DFT results

compound & space group & method & remark & heat of formation [eV per atom] \\
\hline
Cu2HgSe2Te2Zr & Fmm2, no. 42 & AM05 & doubtful: it includes the strain energy of another functional's geometry & -0.35 \\
Hg2I2O4PSb & Pm, no. 6 & r2SCAN+D3(BJ) & - & -0.94 \\
SrGeP2O8 & C2/m & SevenNet-0 (machine-learned potential) & - & -2.38 \\
CdHgMn2Te4 & P3m1, no. 156 & HSE06 hybrid DFT & not the ground state & -0.57 \\
La2MgO6Si & I4/m, no. 87 & DFT-LDA & doubtful: it includes the strain energy of another functional's geometry & -3.62 \\
NbW3 & Pmm2, no. 25 & HSE06 hybrid DFT & - & 0.15 \\
Ag2InTa & P2/m, no. 10 & PET-OMat-S (machine-learned potential) & - & 0.27 \\
BaAu2Zn2 & I4/mmm & SOGGA & - & -0.42 \\
HfPtS6Sn & P3m1, no. 156 & OFR2 & doubtful: it includes the strain energy of another functional's geometry & -0.91 \\
Ta3Pd & Pm-3n & DFT (PBEsol) & - & -0.18 \\
MnPd5 & Cmmm, no. 65 & SevenNet-l3i5 (machine-learned potential) & - & -0.15 \\
In2AlGaSe4 & C2 & r2SCAN meta-GGA & - & -0.70 \\
B2Hf4InP & P-6m2, no. 187 & BEEF-vdW & - & -0.66 \\
SSeZn2 & P63mc, no. 186 & PET-OMAD-S (machine-learned potential) & - & -0.74 \\
GaInSe3TeZn & P1, no. 1 & DFT (PBEsol) & - & -0.51 \\
ZrRu4Si3 & P4/mmm & r2SCAN meta-GGA & - & -0.72 \\
LiTlC & F-43m & SCAN & - & 0.74 \\
Y2RuNiZn & Imm2 & rev-vdW-DF2 & doubtful: it includes the strain energy of another functional's geometry & -0.44 \\
SSe3Sr4 & P4/mmm, no. 123 & PET-OMAD-S (machine-learned potential) & - & -2.10 \\
Al5N4 & R-3m & HSE06+D3(BJ) & - & -1.21 \\
As2Sc3 & R-3m, no. 166 & HSE06 hybrid DFT & - & -0.99 \\
GeMg4O8Si & F-43m, no. 216 & MS1 & - & -2.68 \\
C4Ti7V & R3m, no. 160 & DFT (PBEsol) & - & -0.69 \\
Mo5Ta2 & I4/mmm, no. 139 & HSE06 hybrid DFT & - & -0.10 \\
Al5AsSb4 & R3m, no. 160 & r2SCAN meta-GGA & - & -0.31 \\
BiCa4NTe & Cmcm, no. 63 & r2SCAN meta-GGA & - & -1.39 \\
CuSiAsS & R3m & HSE06 hybrid DFT & - & -0.39 \\
CoW3 & Pm-3n, no. 223 & TM & doubtful: it includes the strain energy of another functional's geometry & 0.17 \\
NbPbRh & F-43m, no. 216 & DFT (PBEsol) & - & -0.15 \\
FeNiSi2Ti & I-4m2, no. 119 & RPA@r2SCAN & - & -0.43 \\
O4PbSr3 & I4mm, no. 107 & SevenNet-0 (machine-learned potential) & doubtful: it includes the strain energy of another functional's geometry & -2.14 \\
Ga2Ge2La & I4/mmm, no. 139 & DFT-LDA & doubtful: it includes the strain energy of another functional's geometry & -0.44 \\